First-principles data

Formula; Symmetry; System; Method; Remark; Result
Ge2SeTe; -; two-dimensional (2D) nanosheet; rev-vdW-DF2; -; formation energy -0.03 eV/atom
orthorhombic ZrHfPb2O6; Amm2, no. 38; 2 + 2 superlattice; PBEsol; -; hole mass (harmonic mean over directions) 0.569 m_e
ZrNbMo2SiGe; P21; 2 + 2 superlattice; HISS; -; computed band gap 0.00 eV
tetragonal PrLaS2Cl2; P4mm, no. 99; 1 + 1 superlattice; PET-OMat-S (machine-learned potential); -; bulk modulus 69 GPa
orthorhombic CuAu2; Cmcm, no. 63; -; r2SCAN; -; computed band gap 0.00 eV
tetragonal InAlAu2Hf4; P4/nmm, no. 129; 2 + 2 superlattice; SOGGA; -; formation energy -0.41 eV/atom
trigonal PtNiO4; P-3m1, no. 164; 3 + 3 superlattice; r2SCAN; -; hole mass (harmonic mean over directions) 2.550 m_e
monoclinic Ge2HfZrO6; Pm, no. 6; 1 + 1 superlattice; ωB97X; -; computed band gap 9.44 eV
GdLuO3; P3m1; 1 + 1 superlattice; WC; -; net magnetic moment 1.40 μB/atom
rhombohedral GaAlZnCoSc4; R3m, no. 160; 1 + 1 superlattice; SevenNet-0 (machine-learned potential); -; formation energy -0.48 eV/atom
GaTi2C MAX phase; -; -; LDA; doubtful: it includes the strain energy of another functional's geometry; formation energy -0.82 eV/atom
Co2Al2Ga; P-3m1; -; PBEsol; -; volume 13.4 Å³/atom